Computed values

Calculations on K2TlGdI6 in C2 with an estimate of Ce³⁺'s light (r2SCAN+U ΔSCF and a learned potential's force constants, scaled to measurement) yield an estimated Ce³⁺ 5d–4f photoluminescence (PL) energy of 3.15 eV. Calculations on Ga15CrSi16O48 in Cm with r²SCAN yield a D_calc of 4.20 g/cm³, a formation energy with respect to competing phases of 90 meV/atom and a cohesive energy Ec of 5.65 eV/atom. Calculations on U2Ir3Ga in P6_3/mmc with r²SCAN yield a volume per atom of 18 Å3/atom. Calculations on W2O5 in P2/m with r2SCAN+U yield a B0 of 213 GPa. With r²SCAN, we obtain for HfPd4Au4 in I4/mmm a D_calc of 15.59 g/cm³, a formation energy with respect to competing phases of -4 meV/atom, a cohesive energy Ec of 4.51 eV/atom and a DOS at EF of 0.20 per eV per atom. With r2SCAN+rVV10, we obtain for Hg8Cd15MoSe16S8 in P1 a ΔEf of -0.5 eV/atom. Calculations on KSrBiWO6 in P4_2/nnm with r²SCAN yield a volume per atom of 15 Å3/atom. With r2SCAN+rVV10, we obtain for Ra2IrO5 in Pnma a crystal elongation from the Wulff construction of 1.46, a Wulff shape flatness of 1.28, an area fraction of the dominant facet family in the Wulff shape of 38 %, an average surface energy γ_avg of the Wulff particle of 0.794 J/m2, a formation energy at a particle size of 5 nm of -1.941 eV/atom and a Wulff crystal sphericity of 0.89.